First-principles data

- ZnTe, nitrogen-for-tellurium substitution, defect charge of -1: HSE06 hybrid DFT on-site IFC of N (isotropic) 13.0 eV/Å²